Computed values

Ge5Si3 [P-43m] | MACE-MPA-0 (machine-learned potential) | maximum zone-centre vibrational frequency of the computational cell: 332.5 cm⁻¹ | alloy formation energy referenced to the Fd-3m phases of germanium and silicon: 16.76 meV per atom